Computed values

Formula	Case	Theory	Remark	O 1s core-level binding energy (CLBE, from the surface's pre-adsorption vacuum level, aligned to one measured peak) [eV]	O 1s BE shift from the substrate signal [eV]
clean α-Al$_{2}$O$_{3}$(0001) slab	surface O atom (bonded to 3 Al, and to B of the adsorbate; 0.1 Å above the adsorbate-free surface's top heavy atom) beside intact adsorbed BMe3, adsorbed at a surface density of 0.73 × 10¹⁴ per cm²	PBEsol ΔSCF on r²SCAN+rVV10 geometries	its lab check passed, but had no case like this	536.55	1.09
hydroxylated (0001) surface of wurtzite ZnO with 5.6 bridging OH groups per nm²	surface O atom (bonded to 2 H and Zn; donating an H bond to O; 0.6 Å above the adsorbate-free surface's top heavy atom) beside reacted TaCl5 (split into Cl4Ta (on O and Zn) and Cl (on Zn)), adsorbed at a surface density of 0.92 × 10¹⁴ per cm²	PBEsol ΔSCF on r²SCAN+rVV10 geometries	its lab check passed, but had no case like this; the slab has an unscreened polarization field; the slab's own field lowers the top's lines by roughly 0.2 eV against the substrate's; other products may be lower	536.76	3.24